Simulation summary

## lanthanum iron chloride (La6FeCl11) in C2/m
r²SCAN+rVV10 results
V/N: 27 A^3/atom

## potassium yttrium neptunium selenide (K4YNp3Se8) in R-3m
r²SCAN+rVV10 results
heat of formation: -1.9 eV per atom